Computed values

With r²SCAN, we obtain for Sr7Ga4TiTa4O24 (P1) a net magnetization of 0.00 μ_B/atom.
With r²SCAN, we obtain for AuIn2GaO5 (C2/m) a net magnetization of 0.00 μ_B/atom.